Calculated properties

According to DFT-HSE06, the hexagonal Ca1 Hg2 (112̄0) surface [P6/mmm] (9.8 Å slab) (remark: doubtful: it includes the strain energy of another functional's geometry) has a surface energy per unit area of 0.75 J/m².

According to DFT-PBEsol, the hexagonal Ga1 O3 V1 (101̄0) surface [P6₃/mmc] (5.5 Å slab) has a total magnetic moment per atom of 0.40 μB/atom.

According to DFT-HSE06, a neutral Sr vacancy defect in tetragonal Fe3 O12 Ru1 Sr4 [P4/mmm] (40-atom supercell, elemental reference states) (remark: doubtful: it includes the strain energy of another functional's geometry) has a formation energy of 8.90 eV.

At the DFT-r2SCAN level, Fe replacing Mg in orthorhombic MgAl₂O₄ (magnesium aluminate) [Cmcm] (1 in every 6 substituted) shows a lattice constant a of 2.778 angstrom, a lattice parameter b of 9.186 angstrom, a c lattice constant of 9.384 angstrom, a mean distance between the dopant and its 6 nearest neighbours of 2.164 angstrom and a per-atom volume change ΔV/V0 of 0.401 %.

At the DFT (LDA) level, the tetragonal Au1 Ba1 Sn3 (100) surface [I4mm] (5.0 Å slab) shows an electronic DOS in a window of about ±0.2 eV centered on the Fermi energy of 0.695 states/eV per atom.

According to DFT-r2SCAN, the tetragonal Ir1 Ni1 Sb2 Sr1 (100) surface [P4/nmm] (9.1 Å slab) has an electronic DOS in a window of about ±0.2 eV centered on the Fermi energy of 0.688 states/eV per atom.

According to r²SCAN+SOC, trigonal Hf6 N2 O1 [P3̄1m] has an electronic DOS in a window of about ±0.4 eV centered on the Fermi energy of 0.595 states/eV per atom.

According to HISS, the (100) surface of In3Sn [I4/mmm] (9.4 Å film) (remark: doubtful) has an electronic DOS in a window of about ±0.2 eV centered on the Fermi energy of 0.492 states/eV per atom.

According to DFT-HSE06, the rhombohedral ordered Sn₀.₂Ge₀.₈S₀.₂Se₀.₈ (112̄0) surface [R3m] (3.9 Å slab) has a VBM depth below vacuum of 5.23 eV.

At the optB88-vdW level, Ca replacing Ba in tetragonal Ba1 Ge2 Sn2 [I4/mmm] (1 in every 5 substituted) shows an electronic DOS in a window of about ±0.4 eV centered on the Fermi energy of 0.442 states/eV per atom.

At the DFT-PBEsol level, the α-copper pyrovanadate (010) surface (5.1 Å slab) (remark: not the ground state; doubtful: the cell isn't fully relaxed) shows a workfunction of 6.75 eV.

At the DFT-HSE06 level, monoclinic ordered CaSn₀.₅Si₀.₅O₃ [C2/m] shows a ΘD (elastic) of 672.5 K.

According to DFT-HSE06, Ga replacing Hg in orthorhombic ordered Cd₀.₅Hg₀.₅S₀.₅Te₀.₅ [I2₁2₁2₁] (1 in every 8 substituted) (remark: doubtful: it includes the strain energy of another functional's geometry) has a ΔE_sub of 0.08 eV.

According to HSEsol, the rhombohedral ordered Sn₀.₂₅Ge₀.₇₅S₀.₅Se₀.₅ (112̄0) surface [R3m] (9.8 Å slab) (remark: doubtful) has a computed smallest direct gap of 1.049 eV.

At the rVV10 level, orthorhombic ZrTe₂ (zirconium ditelluride) [Cmc2₁] shows a V/N of 31.9 Å³/atom.

According to PET-OMat-S (machine-learned potential), a neutral La-on-Au antisite defect in cubic Au1 La1 Y1 Zn1 [F4̄3m] (32-atom supercell, elemental reference states) has a formation energy of 2.50 eV.

According to DFT-r2SCAN, the monoclinic Al3 Ge2 Sc2 (100) surface [C2/m] (9.6 Å slab) has a mean NN distance of 2.682 angstrom, a z_max − z_min of the slab's atomic positions of 8.261 angstrom and a minimum nearest-neighbour distance of 2.590 angstrom.

At the optPBE-vdW level, Sb replacing As (site 1 of 2) in trigonal As1 Hf2 [P31m] (1 in every 9 substituted) shows an electronic DOS in a window of about ±0.4 eV centered on the Fermi energy of 0.719 states/eV per atom.

At the DFT-PBEsol level, the monoclinic Ca3 Ge4 Zn2 (010) surface [C2/m] (8.4 Å slab) shows a workfunction of 3.47 eV.

According to DFT (LDA), the hexagonal Au2 In1 Y1 (112̄0) surface [P6₃/mmc] (9.4 Å slab) has an electronic DOS in a window of about ±0.2 eV centered on the Fermi energy of 0.650 states/eV per atom.

According to DFT-r2SCAN, Sb substituting for Se (site 1 of 2) in Cd4SSe3 [Pmn21] (1 in 12) has a computed largest energy gap near the Fermi level of 0.446 eV and a computed energy gap between occupied and unoccupied states of 0.280 eV.

At the DFT-PBEsol level, tetragonal ordered TlAl₀.₅Ga₀.₅Se₂ [I4̄2m] shows a computed bandgap energy of 0.25 eV.

At the DFT-PBEsol level, tetragonal In4 Ru1 Y5 [P4/mmm] shows an electronic DOS in a window of about ±0.4 eV centered on the Fermi energy of 0.605 states/eV per atom.

At the DFT-HSE06 level, a neutral N-on-C antisite defect in monoclinic C1 N1 Ta4 [C2/m] (36-atom supercell, elemental reference states) (remark: doubtful: it includes the strain energy of another functional's geometry) shows a formation energy of -0.27 eV.